SevenNet-l3i5 (machine-learned potential) gives Pd8Ag [I4/mmm] (+2.4% biaxial strain in the (001) plane) a mean atomic volume of 15.9 A^3/atom.

PBEsol gives LaAgZn2 [Fm-3m] a calculated VBM–CBM gap of 0.00 eV.

EAM (force field) gives Zr5Ni2Au [P-4m2] (remark: without LO-TO splitting) a highest optical phonon frequency at Γ of 324 1/cm.

MS-PBEl predicts that TiVSn2S8 [P2/m] has a maximum site-projected spin moment of 1.072 μB.

HSE06+D3(BJ) predicts that C10H4F3NO2S [P21/c] (remark: without LO-TO splitting) has a highest optical phonon frequency at Γ of 3287 1/cm.

PBEsol predicts that PbMg5S4Se2 [P3m1] has a mean atomic volume of 25.2 A^3/atom.

r2SCAN gives TiVCr2N4 [P2/m] an E_f of -1.18 eV/atom.

r2SCAN gives CdTiN2 [I-42d] (on the lattice of ZnTiN2) a calculated direct band gap of 3.034 eV.